YAuSTe (R$\bar{3}$m) was studied in r2SCAN+D3(BJ), where its formation enthalpy equals -1.28 eV/atom.